First-principles data

defect complex of an oxygen vacancy and an added nitrogen atom near the a-HfO2/a-In3GaZn2O8 heterointerface (in the amorphous HfO2, 0.1 Å away from interface 1) was studied in HISS (remark: one site in one model; a metastable level in HSE06; the same calculation in HSE06 missed its lab check), where its (+2/+1) charge transition level above the a-In3GaZn2O8 VBM equals 1.60 eV, its (+1/0) charge transition level above the a-In3GaZn2O8 VBM equals 2.47 eV and its (0/-1) charge transition level above the a-In3GaZn2O8 VBM equals 2.19 eV.
defect complex of an oxygen vacancy and an added sulfur atom near the a-Al2O3/a-In3GaZn2O8 heterointerface (in the amorphous Al2O3, 0.4 Å away from interface 1) was studied in TASK (remark: one site in one model; a metastable level in HSE06; the passivant doesn't stay bonded at the defect; its depth differs with its charge; the same calculation in HSE06 missed its lab check), where its (+4/+3) charge transition level above the a-In3GaZn2O8 VBM equals 0.99 eV.